a layer of adsorbed 2,4-pentanedionate on the Al-terminated (10-11) facet of Ni2Al3 (1.21 nm² cell, acac: acetylacetonate) was studied in rev-vdW-DF2 (remark: the surface itself rearranges; a forced packing, past saturation), where its WF at 5.0 per nm² equals 2.97 eV and its Δq_Bader per adsorbate (mean, negative for electron gain) at 5.0 nm⁻² equals -1.69 e. The yttrium-sulfur pair (Y_Hf–S_O) in monoclinic HfO2 [#14] (charge 0, spin 1/2, on the O site with 3 Hf at a mean 2.08 Å, about C1 symmetry) was studied in PBEsol on HSE06 geometries (remark: this charge is never the stable one), where its sum of Hf atomic spin populations equals 0.02 electrons, its sum of O atomic spin populations equals 0.46 electrons, its sum of S atomic spin populations equals 0.50 electrons and its sum of Y atomic spin populations equals 0.02 electrons. Within r²SCAN on r²SCAN+rVV10 geometries, a C atom (in C8H23N4Ta; bonded to 3 H and N; one of 7 alike) of the adsorbed product of the step O-Ta(NMe2)4* + H → O-Ta(NMe2)3(NMeCH2)* + H2 (earlier: Ta(NMe2)5 binds at O-H and loses NMe2 as HNMe2) on α-cristobalite SiO2(101) with 4.9 single silanols per nm² (coverage 0.61 per nm²) (remark: the product may have lower forms) is found to have a C Bader charge (ground state) of 0.31 e, a Bader charge of C with the core hole (hole charge included) of -0.76 e, an increase in the adsorbate's Bader electron population with the core hole (an overestimate of the charge transfer) of 0.08 and a difference between the highest and lowest initial-state C 1s shifts of like atoms of 0.62 eV. Within r²SCAN+rVV10, the band of the Ru-C stretch of CH bonded to two C and Ru (mixed with the skeletal bend at CH bonded to two C and Ru; one mode per cell) at the reacting site after the step Si-H* + Ru(EtCp)(dmpd) → Si-Ru(EtCp)* + Hdmpd (dmpd = 2,4-dimethylpentadienyl) on Si(100)-(2×1)-H phase with all dimers doubly occupied as H–Si–Si–H (1.2 nm² cell) (remark: the product may have lower forms) is found to have a ⟨d⟩ of the stretching bonds of 2.151 angstrom, a Cartesian IFC between the bonded atoms in the bond direction of 7.3 eV/Å² and a contribution of the assigned motion to the band of 38 %. Within DFT-r2SCAN, lithium-site beryllium in LiNbO3-type LiTaO3 is found to have a Bader charge of the Be atom in charge state +1 of 1.77 e. Within DD-r²SCAN, Tc on Al's site in alpha-Al2O3 [R-3c] (in its lowest form at each charge) (remark: the supercell may bias an open shell's anisotropy; not checked against measurements) is found to have a P_min (q = 0), lowest principal value of the elastic dipole tensor Pij (P > 0 for expansion) of 11.9 eV, a middle principal value of the elastic dipole tensor Pij at q = 0 (positive = expands the crystal) of 13.7 eV and a P1 in the 0 charge state (elastic dipole principal values ordered P1 ≥ P2 ≥ P3, positive for dilatation of the crystal) of 14.7 eV. Within TASK, a Si dangling bond (backed by three N) with the Si replaced by As, near the interface of Si3N4 on the polar faces of Al0.25Ga0.75N (1.0 Å into the amorphous Si3N4 from interface 2, the N face, (000-1), of Al0.25Ga0.75N against Si3N4) (remark: one site in one model; includes a wider rearrangement of the stack; the same calculation in HSE06 missed its lab check) is found to have an E(-1/-2) − EV, with EV of Al0.25Ga0.75N of 3.43 eV. Within HISS, the oxygen-hydrogen pair (O_i–H_i) in c-In2O3 (net spin 1 μB at charge 0 and 0 μB at charge -1) (remark: one charge is never the lowest (negative U); such values missed their lab check) is found to have a Franck–Condon relaxation energy in charge state 0 after a vertical transition from charge state -1 of 1.40 eV, a HR factor, q = 0, starting at the q = -1 geometry of 54, a ħΩ (charge 0, 0/-1 configuration coordinate) of 23 meV, a Franck–Condon relaxation energy in charge state -1 after a vertical transition from charge state 0 of 1.53 eV, a HR factor, q = -1, starting at the q = 0 geometry of 53 and a ħΩ (charge -1, 0/-1 configuration coordinate) of 26 meV. Within LAK on r²SCAN geometries, an O atom (bonded to 1 Ga and 2 Zn; 3.87 Å from the defect) at an O vacancy holding two H (charge +2; as one H on metal and a hydroxyl; the missing O was bonded to 2 Ga and 1 Zn; nearest metals Ga at 1.8 Å, Zn at 2.2 Å, Ga at 2.9 Å, Zn at 3.1 Å and Ga at 3.2 Å) in a-GaZnO (Ga:Zn = 1:1) (remark: such values missed their lab check; a learned potential made the glass) is found to have a ¹⁷O quadrupolar coupling constant C_Q of 3.51 MHz. Within r²SCAN-D4/SMD//B3LYP-D4, the HF2⁻/NH4⁺ etching of the Si-H bond of the Si(GeH3)3-H cluster (model for SiGe) in water (3 further explicit waters, etchant at 1 mol/L, its parts already together, associative path) (remark: this method missed its lab check) is found to have an effective activation Gibbs energy at 25 °C (maximum rise above the lowest preceding minimum, reactants included) of 79.3 kJ/mol and a log10 of the pseudo-first-order Eyring rate constant per bond in s⁻¹ at 25 °C and 1 mol/L preassociated etchant of -1.1. Within DFT-r2SCAN, TaAl3 [#139] (D022 structure, under a constant hydrostatic tension of 2 GPa, in tension along [100], other stresses relaxed, stress and strain counted from the hydrostatic state) is found to have a frequency of the softest non-translational phonon mode in a small supercell under 10% tensile strain (negative values denote imaginary modes) of 1.89 THz and a frequency of the softest non-translational phonon mode in a small supercell under 12.5% tensile strain (negative values denote imaginary modes) of 1.16 THz. Within PBEsol on r²SCAN geometries, vacancy-mediated hafnium diffusion in Ni2Si [#62] (on Ni's site, paired with a vacancy of Ni, axes b < a < c) (remark: not checked against measurements; activation energies built on it missed their lab check) is found to have a migration energy along [100] of 1.93 eV, an upper bound on the migration barrier within the (001) plane of 1.98 eV, an upper bound on the migration barrier for three-dimensional diffusion of 2.14 eV and a peak energy of the highest impurity–vacancy exchange step, measured from the most strongly bound impurity–vacancy pair of 1.87 eV. As_Ga near the interface of Al2O3-capped, cation-terminated In0.5Ga0.5As(001) (3.1 Å into the In0.5Ga0.5As from interface 1, the upper cation-terminated (001) face of In0.5Ga0.5As against Al2O3) was studied in TASK (remark: one site in one model; the defect moves or rebonds away from this site; the same calculation in HSE06 missed its lab check), where its E(+1/0) − EV, with EV of In0.5Ga0.5As equals 0.42 eV. Within PBEsol on HSE06 geometries, Co on Hf's site in HfSiO4 [I41/amd] (charge -1, spin 2, about C2v symmetry, nucleus: O with 1 Si at 1.63 Å, 1 Co at 2.03 Å and 1 Hf at 2.23 Å, 2.03 Å from the atom with the most spin, mean of 2 alike) (remark: the sign means little, as η is near 1) is found to have an oxygen-17 quadrupole coupling constant (QCC) of 2.55 MHz. Within r²SCAN ΔSCF on HSE06 geometries, an O atom (bonded to 3 Al at 1.73 to 1.94 Å; 3.7 Å from the defect's centre; 3.7 Å into the amorphous Al2O3 from the interface) at interstitial H (charge -1; 4.7 Å into the amorphous Al2O3 from the interface) in a stack of a-HfO2 on a-Al2O3 (remark: atoms' shifts narrowly missed their lab check; one small model of the interface; not converged with the cell's size) is found to have an O 1s chemical shift from the average binding energy in the bulk-like region of the amorphous Al2O3 in the absence of the defect of -0.33 eV. Within r²SCAN molecular dynamics, the recoil ejection of Br from the surface of surface obtained by adding 5.6 Br atoms per nm² to bare Cu(110) (kick along the outward normal to the Br atom, which has 2 Br-Cu bonds to the surface and is outermost, 0.72 nm² cell at 0 K, one trajectory after a recoil of 3.989 eV) is found to have a sphere-integrated magnetic moment on the Br after 17.16 fs of 0.00 μB, a sphere-integrated magnetic moment on the Br after 37.75 fs of 0.00 μB, a sphere-integrated magnetic moment on the Br after 62.96 fs of 0.00 μB, a sphere-integrated magnetic moment on the Br after 88.48 fs of 0.25 μB and a sphere-integrated magnetic moment on the Br after 123.79 fs of 0.37 μB.